DFT results

Q: What does DFT (PBEsol) give for Ge₂BiSbTe₅ (Cm) (remark: doubtful: the gap is so narrow that the bands may be crossed or inverted)?
A: The computed smallest direct gap is 0.249 eV.

Task: estimate the HSE06@PBE result for HfZrO₃Te (Pmm2).
Answer: computed smallest direct gap 1.635 eV

Measurements on bulk SiC (3C, F-43m) find a smallest direct gap of 6.0 eV (298 K).
Q: What does DFT (r2SCAN) give for the (110) zinc-blende SiC surface (H-passivated thin film, t = 10.8 Å)?
A: The computed smallest direct gap is 2.283 eV.

Task: estimate the hybrid DFT (HSE06) result for the (11-20) rhombohedral Al₄C₃ surface (R-3m) (t_film = 8.4 Å).
Answer: computed smallest direct gap 1.893 eV